When electron-impact dissociative attachment of TiCl2I gas forming TiCl2 and I⁻ is calculated with CCSD(T)//ωB97X-D3(BJ) (remark: not checked against measurements), the thermochemical threshold energy at 0 K is 0.11 eV.
When the electron-induced breakup of a free Ti(OH) molecule into atomic titanium, the OH⁺ cation and 2 outgoing electrons is calculated with B2GP-PLYP-D3(BJ)//ωB97X-D3(BJ) (remark: not checked against measurements; a ground state's spin is unsure), the thermochemical threshold energy at 0 K is 17.28 eV.
When the gas-phase ion-pair formation e⁻ + SbCl2(SH) → SbCl(SH)⁺ + Cl⁻ + e⁻ is calculated with r²SCAN-D4//ωB97X-D3(BJ) (remark: not checked against measurements), the thermochemical threshold energy at 0 K is 7.56 eV.
We ran B2GP-PLYP-D3(BJ)//ωB97X-D3(BJ) on the ionizing collision of an electron with a free NbCl4 molecule producing NbCl3 + Cl⁺ + 2e (remark: not checked against measurements) and found that its thermochemical threshold energy at 0 K is 17.07 eV.
When the gas-phase dissociative electron attachment e⁻ + Fe(O2CH)2 → Fe(O2CH) + O2CH⁻ is calculated with B2GP-PLYP-D3(BJ)//ωB97X-D3(BJ) (remark: not checked against measurements; a ground state's spin is unsure), the thermochemical threshold energy at 0 K is 1.49 eV.
We ran PBE0-D3(BJ)//ωB97X-D3(BJ) on the gas-phase dissociative ionization e⁻ + WF5(NEt2) → WF4(NEt2)⁺ + F + 2 e⁻ (remark: not checked against measurements) and found that its thermochemical threshold energy at 0 K is 11.89 eV.
We ran B2GP-PLYP-D3(BJ)//ωB97X-D3(BJ) on the gas-phase ion-pair formation e⁻ + B(OiPr)3 → B(OiPr)2⁺ + OiPr⁻ + e⁻ (remark: not checked against measurements) and found that its thermochemical threshold energy at 0 K is 9.48 eV.
When e + ZnH(C2H3) → ZnH + C2H3⁻ (dissociative attachment, gas phase) is calculated with PBE0-D3(BJ)//ωB97X-D3(BJ) (remark: not checked against measurements), the thermochemical threshold energy at 0 K is 2.79 eV.
When the gas-phase dissociative electron attachment e⁻ + SnPhCl3 → SnCl3 + Ph⁻ is calculated with r²SCAN-D4//ωB97X-D3(BJ) (remark: not checked against measurements), the thermochemical threshold energy at 0 K is 2.09 eV.
We ran B2GP-PLYP-D3(BJ)//ωB97X-D3(BJ) on the F⁻ + WF(NH2)⁺ ion-pair channel of gas-phase WF2(NH2) under electron impact (remark: not checked against measurements; a ground state's spin is unsure) and found that its thermochemical threshold energy at 0 K is 9.88 eV.
When the gas-phase ion-pair formation e⁻ + GeH3Br → GeH3⁺ + Br⁻ + e⁻ is calculated with CCSD(T)//ωB97X-D3(BJ) (remark: not checked against measurements), the thermochemical threshold energy at 0 K is 8.18 eV.
When the gas-phase ion-pair formation e⁻ + SnF(dmamp) → Sn(dmamp)⁺ + F⁻ + e⁻ (dmamp: 1-dimethylamino-2-methyl-2-propoxo) is calculated with B2GP-PLYP-D3(BJ)//ωB97X-D3(BJ) (remark: not checked against measurements), the thermochemical threshold energy at 0 K is 7.36 eV.
We ran ωB97M-V//ωB97X-D3(BJ) on the gas-phase dissociative ionization e⁻ + MoF2Cl3 → MoF2Cl2 + Cl⁺ + 2 e⁻ (remark: not checked against measurements) and found that its thermochemical threshold energy at 0 K is 15.14 eV.
We ran r²SCAN-D4//ωB97X-D3(BJ) on the gas-phase dissociative ionization e⁻ + GeCl3Br → GeCl2Br + Cl⁺ + 2 e⁻ (remark: not checked against measurements) and found that its thermochemical threshold energy at 0 K is 16.66 eV.
When the gas-phase dissociative ionization e⁻ + HfCp → Hf + Cp⁺ + 2 e⁻ is calculated with PBE0-D3(BJ)//ωB97X-D3(BJ) (remark: not checked against measurements; an atom's spin-orbit lowering may be too small), the thermochemical threshold energy at 0 K is 12.51 eV.
We ran ωB97M-V//ωB97X-D3(BJ) on the gas-phase dissociative electron attachment e⁻ + InBr3(NCMe) → InBr2(NCMe) + Br⁻ (NCMe: acetonitrile) (remark: not checked against measurements) and found that its thermochemical threshold energy at 0 K is 0.14 eV.
When the gas-phase dissociative ionization e⁻ + 1,4-C6H4(NH2)2 → C6H6N (SMILES Nc1cc[c]cc1) + NH2⁺ + 2 e⁻ (parent molecule: 1,4-diaminobenzene) is calculated with r²SCAN-D4//ωB97X-D3(BJ), the thermochemical threshold energy at 0 K is 15.20 eV.
When the SiF⁻ + NH2 channel of dissociative attachment to SiF(NH2) in the gas phase is calculated with CCSD(T)//ωB97X-D3(BJ) (remark: not checked against measurements), the thermochemical threshold energy at 0 K is 3.80 eV.
When the gas-phase dissociative electron attachment e⁻ + InH(OH)2 → In(OH)2 + H⁻ is calculated with r²SCAN-D4//ωB97X-D3(BJ) (remark: not checked against measurements), the thermochemical threshold energy at 0 K is 2.06 eV.
When the gas-phase dissociative electron attachment e⁻ + InH3(SMe2) → InH2(SMe2) + H⁻ is calculated with B2GP-PLYP-D3(BJ)//ωB97X-D3(BJ) (remark: not checked against measurements), the thermochemical threshold energy at 0 K is 2.54 eV.
When the gas-phase dissociative ionization e⁻ + C2F5CH=CH2 → CF3CF2CHCH⁺ (rearranged) + H + 2 e⁻ (parent molecule: 3,3,4,4,4-pentafluoro-1-butene) is calculated with r²SCAN-D4//ωB97X-D3(BJ), the thermochemical threshold energy at 0 K is 13.00 eV.
When WI⁺ formation from gas-phase WI2 (e⁻ + WI2 → WI⁺ + I + 2e⁻) is calculated with r²SCAN-D4//ωB97X-D3(BJ) (remark: not checked against measurements; includes a large, rough spin-orbit shift), the thermochemical threshold energy at 0 K is 10.84 eV.
We ran CCSD(T)//ωB97X-D3(BJ) on the gas-phase dissociative ionization e⁻ + AlMe2(GeH3) → AlMe(GeH3) + CH3⁺ + 2 e⁻ (remark: not checked against measurements) and found that its thermochemical threshold energy at 0 K is 13.27 eV.
When the gas-phase dissociative electron attachment e⁻ + Si(OH)(OtBu)2 → Si(OtBu)2 + OH⁻ is calculated with PBE0-D3(BJ)//ωB97X-D3(BJ) (remark: not checked against measurements), the thermochemical threshold energy at 0 K is 1.90 eV.